Simulation summary

We ran r2SCAN on Ca2Rh5B4 (Fmmm) (r2SCAN-relaxed structure, a < b < c) and found that its ballistic conductance per unit area across the (111) plane is 0.418 ×10¹⁵ S/m².
When a Cr(Zr) center in m-ZrO2 (net magnetization 3 μB (q = -1), 4 μB (q = -2)) is calculated with HSE06 (remark: such values missed their lab check), the Franck–Condon relaxation energy in charge state -1 after a vertical transition from charge state -2 is 2.11 eV and the Franck–Condon relaxation energy in charge state -2 after a vertical transition from charge state -1 is 1.23 eV.